First-principles data

As measured, InSb (F-43m) has a formation enthalpy of -30.5 kJ/mol (cubic, 298 K). r²SCAN+rVV10 gives zinc-blende InSb (F-43m) a formation energy of -0.20 eV per atom.
r²SCAN gives LiCaGaN2 (P21/c) a formation energy of -0.87 eV per atom.
r²SCAN predicts that LaCuZnP2 (P3m1, #156) has a formation energy of -0.91 eV per atom.
r²SCAN+U gives AgFe(SeO4)2 (C2/m, #12) a formation energy of -0.91 eV per atom.